Calculations on In incorporated on the Si sublattice in MgNi₂Si₂ (I4/mmm, #139) (1 out of 10) with TM (remark: doubtful: it includes the strain energy of another functional's geometry) yield a substitutional energy of 1.73 eV.